Q: What does r2SCAN give for V2CSe (P63/mmc)?
A: The interband ε2 (3 eV) is 12 and the interband ε2 (5 eV) is 14.

Q: What does r2SCAN give for BaNiP2Rh (I-4m2)?
A: The interband ε2 (3 eV) is 8.5 and the interband ε2 (5 eV) is 6.8.

Task: estimate the r2SCAN result for Ag2La3Pd7 (R-3m).
Answer: interband ε2 (3 eV) 15 and interband ε2 (5 eV) 7.2

Task: estimate the r2SCAN+rVV10 result for In3Te (P63/mmc).
Answer: interband ε2 (3 eV) 16 and interband ε2 (5 eV) 3.6

Task: estimate the r2SCAN result for CoMnP2Zr (I-4m2).
Answer: interband ε2 (3 eV) 15 and interband ε2 (5 eV) 12

Task: estimate the r2SCAN result for ScCuAl2 (Cmcm).
Answer: interband ε2 (3 eV) 15 and interband ε2 (5 eV) 12

Q: What does r2SCAN give for AsCTa2 (R3m)?
A: The interband ε2 (3 eV) is 17 and the interband ε2 (5 eV) is 11.

Task: estimate the r2SCAN result for Ag3SeTe (R32).
Answer: interband ε2 (3 eV) 6.3 and interband ε2 (5 eV) 7.4